Calculated properties

Formula, Symmetry, Method, Result
BaLuCuTe₂Se, #63, r2SCAN+rVV10, nearest neighbours (Cu–Se) 2.51 Å; nearest neighbours (Cu–Te) 2.61 Å; nearest neighbours (Lu–Se) 2.82 Å; nearest neighbours (Ba–Se) 3.29 Å
CsGdPo₂, #166, r2SCAN+rVV10, nearest neighbours (Gd–Po) 3.21 Å; nearest neighbours (Cs–Po) 3.84 Å
Ba₃SrPa₂N₆, #12, DFT-r2SCAN, nearest neighbours (Pa–N) 2.14 Å; nearest neighbours (Ba–N) 2.66 Å; nearest neighbours (Sr–N) 2.69 Å
CdC₁₀N₂H₈I₂, #65, r2SCAN+rVV10, nearest neighbours (H–C) 1.08 Å; nearest neighbours (N–C) 1.34 Å; nearest neighbours (C–C) 1.38 Å; nearest neighbours (N–Cd) 2.35 Å; nearest neighbours (Cd–I) 2.99 Å
Li₂CuFeO₄, #10, r2SCAN+U, nearest neighbours (Cu–O) 2.01 Å; nearest neighbours (Fe–O) 2.03 Å; nearest neighbours (Li–O) 2.11 Å
LaRhPdSb2, P4/nmm, DFT-r2SCAN, nearest neighbours (Rh–Sb) 2.59 Å; nearest neighbours (Pd–Sb) 2.71 Å; nearest neighbours (La–Pd) 3.46 Å
CrCo₂ZnC, #123, DFT-r2SCAN, nearest neighbours (Co–C) 1.88 Å; nearest neighbours (Cr–C) 1.93 Å; nearest neighbours (Cr–Zn) 2.66 Å
La₂In₈Sn, #123, DFT-r2SCAN, nearest neighbours (In–Sn) 3.15 Å; nearest neighbours (In–In) 3.32 Å; nearest neighbours (La–In) 3.32 Å
FeV₄S₈, #194, DFT-r2SCAN, nearest neighbours (V–S) 2.33 Å; nearest neighbours (Fe–S) 2.43 Å
niobium carbide, #194, DFT-r2SCAN, nearest neighbours (Nb–C) 2.22 Å
Pd2TiTe6, C2/m, r2SCAN+rVV10, nearest neighbours (Pd–Te) 2.67 Å; nearest neighbours (Ti–Te) 2.76 Å
AmMoO₄Br, #2, DFT-r2SCAN, nearest neighbours (Mo–O) 1.75 Å; nearest neighbours (Am–O) 2.34 Å; nearest neighbours (Am–Br) 2.94 Å
ZrRh2Ag, P4/mmm, DFT-r2SCAN, nearest neighbours (Rh–Ag) 2.79 Å; nearest neighbours (Zr–Rh) 2.79 Å
NbAgAu₄, #123, DFT-r2SCAN, nearest neighbours (Nb–Au) 2.87 Å; nearest neighbours (Ag–Au) 2.90 Å
Ac3SbN2, Cmcm, r2SCAN+rVV10, nearest neighbours (Ac–N) 2.33 Å; nearest neighbours (Ac–Sb) 3.76 Å
ScCo₄Pd, #216, DFT-r2SCAN, nearest neighbours (Co–Co) 2.39 Å; nearest neighbours (Co–Pd) 2.81 Å; nearest neighbours (Sc–Co) 2.81 Å
LaSi5, Immm, DFT-r2SCAN, nearest neighbours (Si–Si) 2.35 Å; nearest neighbours (La–Si) 3.14 Å
K2Cu2PaTe4, C2/m, r2SCAN+rVV10, nearest neighbours (Cu–Te) 2.64 Å; nearest neighbours (Pa–Te) 3.07 Å; nearest neighbours (K–Te) 3.46 Å
Rb₂CePaSe₄, #10, r2SCAN+rVV10, nearest neighbours (Pa–Se) 2.94 Å; nearest neighbours (Ce–Se) 3.00 Å; nearest neighbours (Rb–Se) 3.40 Å
ordered Cs₀.₇₅Rb₀.₂₅F, #139, DFT-r2SCAN, nearest neighbours (Rb–F) 2.82 Å; nearest neighbours (Cs–F) 2.97 Å
Cs₂Zn(SO₄)₂·6H₂O Tutton's salt, -, DFT-r2SCAN, nearest neighbours (H–O) 0.98 Å; nearest neighbours (S–O) 1.48 Å; nearest neighbours (Zn–O) 2.05 Å; nearest neighbours (Cs–O) 3.06 Å
Tb₂Au₂Sn, #127, DFT-r2SCAN, nearest neighbours (Au–Au) 2.83 Å; nearest neighbours (Tb–Au) 2.94 Å; nearest neighbours (Au–Sn) 3.10 Å
ScH₂Br₃, #194, r2SCAN+rVV10, nearest neighbours (H–H) 0.74 Å; nearest neighbours (Sc–Br) 2.65 Å
CsNaPtCl₆, #149, r2SCAN+rVV10, nearest neighbours (Pt–Cl) 2.33 Å; nearest neighbours (Na–Cl) 2.74 Å; nearest neighbours (Cs–Cl) 3.41 Å